Calculated properties

Within transition-state theory on rev-vdW-DF2//r2SCAN+rVV10 (no better than guessing on published processes), the initial uptake of dichlorobis(cyclopentadienyl)hafnium after the inhibitor acetylacetone (enol) (100 Pa; a layer with a one-molecule gap in each cell wherever it stays) on bare W(110) against amorphous Si<sub>3</sub>N<sub>4</sub> having 4.3 NH<sub>2</sub> and 4.3 NH sites per nm² (precursor at 10 Pa) (remark: this method missed its lab check on sticking probabilities; first steps on ideal surfaces, not a film's selectivity; one patch of a glass that a learned potential made; the reference surface relaxed to a lower form; the slab has a lower form; this approach missed its lab check on selectivity; uptake on W(110) may be too high) is found to have a lg of the substrate-to-substrate uptake rate ratio, W(110) divided by Si<sub>3</sub>N<sub>4</sub>, T = 150 °C of 8.1.